DFT results

| crystal | space group | system | theory | shortest In-As distance (among the unstrained crystal's neighbours, at the highest stress) [Å] | longest In-As distance (among the unstrained crystal's neighbours, at the highest stress) [Å] |
|---|---|---|---|---|---|
| cubic InAs (indium(III) arsenide) | F-43m, cubic | under (110)[1-10] shear, all other stress components relaxed | r2SCAN | 2.68 | 2.69 |